## tetragonal AgSr5 [P4/mmm], biaxially strained by +2% in the (100) plane
r2SCAN+SOC results
D(E) averaged from about 0.2 eV below to about 0.2 eV above E_F: 1.121 states/eV per atom